First-principles data

formula & method & computed minimum direct band gap [eV] & computed Eg (with SOC) [eV] & computed minimum direct band gap with spin-orbit coupling [eV] \\
\hline
chalcopyrite lithium aluminum ditelluride & HSE06 & 3.08 & 2.84 & 2.84 \\